1. C15b MgPrNi4: mBEEF density of states within about 0.4 eV of the Fermi level 1.067 states/eV per atom, spin polarisation near the Fermi level 65.87 %, largest spin moment on one atom 2.053 μB
2. orthorhombic Mn4Ir2Rh4Pt2AlGa3 (Fmm2, no. 42): DFT (PBEsol) volume 13.6 Å³ per atom
3. trigonal Ru2IrO6(0001) surface (P-3m1, no. 164), 8.2 Å film: DFT (r2SCAN) calculated band gap 0.00 eV
4. tetragonal BaPtGe3(100) surface (I4mm, no. 107), 6.8 Å film: DFT (PBEsol) work function 3.73 eV
5. orthorhombic BaPtAl2 (Cmcm, no. 63), neutral Al antisite on the Pt site (Al_{Pt}), 32-atom cell: r2SCAN+SOC density of states within about 0.4 eV of the Fermi level 0.486 states/eV per atom
6. trigonal HfTiAsP (P-3m1, no. 164), substitutional Pb impurity at the As site (Pb_{As}), 1 in 8: hybrid DFT (HSE06) density of states within about 0.4 eV of the Fermi level 0.281 states/eV per atom
7. trigonal InGeTe3 (P-31m, no. 162): r2SCAN+rVV10 volume 32.0 Å³ per atom
8. orthorhombic Sr2Zn3O5(010) surface (Immm, no. 71), 4.2 Å film: DFT (PBEsol) electron affinity 3.05 eV
9. tetragonal Pt4Ni3Sn(100) surface (I4/mmm, no. 139), 5.8 Å film: DFT (r2SCAN) (remark: doubtful) surface energy 1.90 J/m²
10. monoclinic V5GaGe2 (C2/c, no. 15), neutral Ge antisite on the vanadium site (Ge_{V}) (6-fold site), 32-atom cell, from the pure elements: SG4 (remark: doubtful: it includes the strain energy of another functional's geometry) defect formation energy 1.43 eV
11. ScBiSb2Se6 (Cm), sheet, 2 layers: HISS (remark: doubtful) electron affinity 4.36 eV
12. monoclinic Ba3SrCu2As2O2 (Pm, no. 6): DFT (PBEsol) calculated band gap 0.47 eV
13. orthorhombic ScTiCu4Al2 (Fddd, no. 70), neutral Sc antisite on the Al site (Sc_{Al}), 32-atom cell: hybrid DFT (HSE06) density of states within about 0.4 eV of the Fermi level 0.280 states/eV per atom
14. orthorhombic LuGaO3(001) surface, 10.3 Å film: DFT (PBEsol) ionization potential 6.28 eV
15. Mg2SeI2, substitutional Sb impurity at the Se site (Sb_{Se}) in a sheet, 1 in 7: DFT (PBEsol) ionization potential 5.59 eV
16. monoclinic In6AlP3As4 (Cm, no. 8), neutral Al antisite on the As site (Al_{As}) (site 3 of 4), 42-atom cell, from the pure elements: MACE-MPA-0 (machine-learned potential) defect formation energy 0.66 eV